First-principles data

## Nb4VGa3 intermetallic (I4/mcm, tetragonal)
r2SCAN results
4p-projected electron count per Ga site in the occupied bands: 2.4
Ga 4p-band center vs. EF (occupied states): -2.61 eV

## C9H10N2S (P-1)
r2SCAN+rVV10 results
electron effective mass for density of states calculations: 3.8 mₑ
effective DOS Nc (T = 300 K): 1.9e+20 per cm³
CB1–CB2 separation: 0.20 eV
hole effective mass: 11 mₑ
hole density-of-states effective mass: 12 mₑ
VB effective density of states at 300 K: 1e+21 per cm³